crystal  symmetry  system  measured  functional  result
orthorhombic Ca$_2$Ga$_2$O$_5$  Ima2, orthorhombic  -2.4% uniaxial strain along [010]  -  r²SCAN  a 14.82 Å; lattice parameter b 5.455 Å; length of lattice vector c 5.379 Å; ρ 4.577 g/cm3; mean distance to the closest neighbouring atom 1.970 Å; smallest first-neighbour distance of gallium 1.825 Å
triclinic Ni$_{12}$AlAgCu$_2$  P$\bar{1}$, triclinic  -  -  r²SCAN  a 4.320 Å; lattice parameter b 6.635 Å; length of lattice vector c 6.650 Å; ρ 8.989 g/cm3; mean distance to the closest neighbouring atom 2.447 Å; smallest first-neighbour distance of silver 2.539 Å
orthorhombic RuW$_3$Ni$_2$Cu$_2$Al$_8$  Fmmm, orthorhombic  -  -  r²SCAN  a 6.443 Å; lattice parameter b 11.48 Å; length of lattice vector c 11.78 Å; ρ 8.482 g/cm3; mean distance to the closest neighbouring atom 2.518 Å
KC2N2I  C2/m  -  -  r²SCAN  a 7.376 Å; lattice parameter b 4.527 Å; length of lattice vector c 9.013 Å; ρ 2.409 g/cm3; mean distance to the closest neighbouring atom 1.633 Å; conventional unit-cell parameter β 93.20 degrees
rhombohedral AuTaF$_6$  R$\bar{3}$, rhombohedral  -  -  r²SCAN  a 5.051 Å; length of lattice vector c 17.41 Å; ρ 6.371 g/cm3; mean distance to the closest neighbouring atom 1.987 Å
Os2Fe4GaSn  Amm2  +2.4% biaxial strain in the (010) plane  -  PBEsol  a 4.379 Å; lattice parameter b 5.252 Å; length of lattice vector c 9.556 Å; ρ 11.97 g/cm3; mean distance to the closest neighbouring atom 2.525 Å; smallest first-neighbour distance of osmium 2.591 Å
L12 trinickel aluminide  -  -  a = 3.56 Å, density 7.5 g/cm³  PBEsol  a 3.520 Å; ρ 7.732 g/cm3; mean distance to the closest neighbouring atom 2.489 Å
rhombohedral Cd$_3$Zn$_2$Se$_3$Te$_2$  R3m, rhombohedral  at 1 GPa  -  r²SCAN  a 3.988 Å; length of lattice vector c 49.92 Å; ρ 6.956 g/cm3; mean distance to the closest neighbouring atom 2.806 Å; smallest first-neighbour distance of cadmium 2.813 Å; longest Cd–neighbour distance in the first coordination sphere 2.989 Å